Calculated properties

compound; symmetry; functional; mean atomic volume [Å³ per atom]
Bi2 O8 Sb4 Te1; P-1; DFT-r2SCAN; 21
GaAl3N3P; Amm2; DFT-PBEsol; 13